Computed values

Task: estimate the PBE result for ordered HfSn0.5Si0.5O4 (I-4m2) (+2.4% axial strain along [110] at fixed cross-section).
Answer: hole effective mass (harmonic mean over directions) 3.867 m0 and stress along the uniaxial loading direction (positive for tension) 5.566 GPa

Task: estimate the r2SCAN result for GeHf2O6 (C222) (-2% biaxial strain in the (100) plane) (remark: doubtful).
Answer: hole effective mass (harmonic mean over directions) 2.748 m0